Simulation summary

According to HSE06 on r²SCAN geometries, an O atom (bonded to 2 Ga and 1 Zn; 3.53 Å from the defect) at interstitial H (charge -1; as a hydroxyl; nearest metals Zn at 2.4 Å, Zn at 2.5 Å, In at 2.7 Å, Zn at 2.8 Å and Zn at 3.3 Å) in amorphous In-Ga-Zn-O (In:Ga:Zn = 1:1:2) (remark: such values missed their lab check; a learned potential made the glass; metals trap two of the electrons, and in HSE06 such forms are almost never as stable as charge +1; includes a lasting rearrangement of the glass) has a ¹⁷O quadrupolar coupling constant C_Q of 3.29 MHz.

According to optB88-vdW on rev-vdW-DF2 geometries, an ordered monolayer of the amine C8H19N (R-NH2 → RNH2*, R = octyl) on bare monoclinic WO3(001) (3.69 molecules per nm², 2 per cell) (remark: this kind of calculation missed its lab check; such changes were mostly too negative) has a coating-induced vacuum level shift without band bending of -2.02 eV.

At the r²SCAN on r²SCAN+rVV10 geometries level, a surface F atom (bonded to Hf, and to Mo of the adsorbate; 0.6 Å below the adsorbate-free surface's top heavy atom) beside intact adsorbed MoO2Cl2 on fluorinated monoclinic HfO2(-111), with 18.3 F per nm² (coverage 0.76 per nm²) (remark: the surface is metastable, as it has a lower form; a bond of the surface opens) shows an initial-state Bader charge of F (no core hole) of -0.72 e and a Bader atomic charge q(F) in the core-hole final state, hole charge counted of -0.01 e.

According to RPBE ΔSCF on r²SCAN+rVV10 geometries, an O atom (bonded to C and Si, and to Ru of the surface; one of 3 alike) of intact adsorbed Si(OEt)4 on uncovered (0001) face of ruthenium (at a coverage of 0.99/nm²) (remark: its lab check passed, but had no case like this; the hole is probably overscreened in this small cell) has an O 1s core-level binding energy (CLBE, Fermi-level reference, aligned to one measured peak) of 533.06 eV.

At the PW6B95-D3(BJ)//ωB97X-D3(BJ) level, the gas-phase insertion Pt(CH3)2(cod) + SiF2 → Pt(SiF2CH3)(CH3)(cod) (cod: 1,5-cyclooctadiene) (remark: the same calculation in ωB97M-V missed its lab check on transition metals' reaction enthalpies) shows a ΔH of reaction at 298 K of -256.0 kJ/mol.

At the transition-state theory on PBEsol with r²SCAN+rVV10's prefactor level, a single Ir adatom at a B step (with a triangular microfacet), with Ge in every second site of its edge, of Ir(111) (remark: the same calculation in r2SCAN+rVV10 missed its lab check on barriers; the adatom is metastable, as it's lower once it enters or rearranges the surface; the added element's arrangement is assumed) shows a step-edge diffusion hop rate per path along the lower side of the step at 25 °C of 5.5e-05 s⁻¹, a step-edge diffusion hop rate per path along the lower side of the step at 100 °C of 0.12 s⁻¹, a step-edge diffusion hop rate per path along the lower side of the step at 250 °C of 830 s⁻¹ and a step-edge diffusion hop rate per path along the lower side of the step at 400 °C of 110000 s⁻¹.

According to transition-state theory on r²SCAN+rVV10, the reaction Ru(EtCp)(dmpd) → Ru(dmpd)* + EtCp* (Ru(EtCp)(dmpd) = (2,4-dimethylpentadienyl)(ethylcyclopentadienyl)ruthenium) at a full inhibitor layer of ethanol (bound by EtOH → C2H5O* + ½ H2; 6.7 per nm²) on pristine (100) surface of TiN (surface cell area 1.78 nm², p = 10 Pa) (remark: not checked against measurements; a surface atom is drawn up, over an unknown barrier; from a constrained structure, not a true saddle; with estimated vibrations) has an Arrhenius activation energy of the reaction from the adsorbed state at 250 °C of 6.21 eV, a log10(A / s⁻¹) for the reaction from the adsorbed state at 250 °C of 13.9, a log10 of the surface reaction rate constant relative to the adsorbed state, k in s⁻¹, T = 250 °C of -45.9 and a log10 of the reaction probability at 250 °C of -60.7.

According to a collision-limit estimate on ωB97M(2)//PBE0-D3(BJ) with Lindemann falloff, the gas-phase reaction Co(acac)3 → Co(acac)2 + acac (acac: acetylacetonate) (remark: not checked against measurements; the products need a change of spin) has an upper-limit log10 k (k in s⁻¹) at 300 °C with 100 Pa of N2 as bath gas of 0.1.

At the r²SCAN+rVV10 level, an adatom of Se on the S face on free-standing monolayer WSSe (Janus 2H) (remark: such values missed their lab check) shows a charge-state transition level (+/0) referenced to the VBM of -0.27 eV, a charge-state transition level (+/0) under the CBM of 2.12 eV, a (+1/0) transition level referenced to vacuum of -5.94 eV, a charge-state transition level (0/−) referenced to the VBM of 2.22 eV, a charge-state transition level (0/−) under the CBM of -0.37 eV and a (0/-1) transition level referenced to vacuum of -3.45 eV.

According to r²SCAN+rVV10, P42/nmc tetragonal ZrO2, Lu on 6.25% of cation sites, compensating O vacancies on 1.56% of O sites (0% biaxial strain relative to the polar phase's (001) plane, lowest-energy orientation for this phase, one Zr30Lu2O63 SQS cell) has a Born effective charge Z* of Lu (average) of 3.95 e, a Born effective charge Z* of Zr (average) of 5.39 e and a Born effective charge Z* of O (average) of -2.69 e.

At the scalar-relativistic CCSD(T) level, the isolated neutral Rb–I diatomic system (lowest state found, E(AB) − E(A) − E(B)) (remark: not checked against measurements) shows an energy relative to the separated atoms at R = 0.4 Å of 5398.8 eV, an energy relative to the separated atoms at R = 0.45 Å of 3841.1 eV, an energy relative to the separated atoms at R = 0.5 Å of 2833.2 eV, an energy relative to the separated atoms at R = 0.6 Å of 1653.4 eV, an energy relative to the separated atoms at R = 0.7 Å of 997.0 eV and an energy relative to the separated atoms at R = 0.8 Å of 607.8 eV.

At the PBEsol ΔSCF on r²SCAN+rVV10 geometries level, a Zr atom (bonded to 4 N, and to 3 Co of the surface) of intact adsorbed Zr(NEtMe)4 on clean CoSi2(111) surface with Si–Co–Si trilayer termination (at a coverage of 0.91/nm²) (remark: its lab check passed, but had no case like this; its calibration, in a metal, may not carry over; less sure for a transition metal in a compound) shows a Zr 3d5/2 core-level binding energy (CLBE, Fermi-level reference, aligned to one measured peak) of 180.31 eV.

According to rev-vdW-DF2, CH2C(C)N(ads) → CH2CC(ads) + N(ads) on hexagonal MoSi2(10-11) (Si termination) (remark: this method missed its lab check) has an activation energy (E_a) relative to the adsorbed reactant state of 1.50 eV.

According to detailed balance with unit sticking on r²SCAN+rVV10//rev-vdW-DF2, adsorbed WBr3 on Si-terminated tetragonal WSi2(112) (remark: the same calculation in rev-vdW-DF2 missed its lab check on binding energies) has a log10 k_des (s⁻¹) at 200 °C of -41.2, a log10 k_des (s⁻¹) at 300 °C of -30.8 and a log10 k_des (s⁻¹) at 400 °C of -23.6.

At the DD-r²SCAN level, P on Al's site in wurtzite AlN in P63mc (in its lowest form at each charge) (remark: not checked against measurements) shows a charge-state +2 relaxation volume, Fermi level pinned to the valence band edge of -4.3 Å^3, a ΔV_rel (q = +2, E_F = E_C) of 9.7 Å^3, a change in formation energy per unit tensile biaxial strain in the (001) plane for charge state +2 with the Fermi level at the valence band maximum of 303 meV/% and a strain sensitivity of the charged-state formation energy at the VBM, q = +2, uniaxial tensile stress along [100], signed per unit tensile strain of 108 meV/%.

According to binary-encounter-Bethe (BEB) theory on Hartree-Fock orbitals with an ωB97M-V threshold, gaseous MoF6 (name: molybdenum hexafluoride) (remark: not checked against measurements; Hartree-Fock's electronic state may differ from DFT's) has a k_ion (Maxwellian electrons, k_BT = 2 eV) of 8e-18 m³/s, a k_ion (Maxwellian electrons, k_BT = 3 eV) of 1.8e-16 m³/s, a k_ion (Maxwellian electrons, k_BT = 5 eV) of 2.7e-15 m³/s and a k_ion (Maxwellian electrons, k_BT = 10 eV) of 2.7e-14 m³/s.